Calculated properties

bismuth oxytelluride (Bi2O2Te) in #139 by TPSS → computed band gap 0.00 eV